First-principles data

compound & space group & system & functional & atomic magnetic moment of ruthenium [Bohr magnetons] \\
\hline
tungsten & Im-3m & Ru impurity on the (110) surface, stepped (5 4 -1) surface without reconstruction, 11.6 Å terraces, step edges parallel to [1-11] and decorated with Ru adatoms 8.2 Å apart & r2SCAN+rVV10 on rescaled PBEsol geometries & 0.0 \\